When a gold atom occupying an aluminum lattice site (Au_{Al}) in cubic aluminium phosphide is calculated with r2SCAN meta-GGA, the Au–P nearest-neighbour bond length for charge -1 is 2.42 angstrom, the Au dopant offset from the lattice site at q = -1 is 0.09 angstrom, the Au–P nearest-neighbour bond length for charge -2 is 2.41 angstrom and the Au dopant offset from the lattice site at q = -2 is 0.08 angstrom.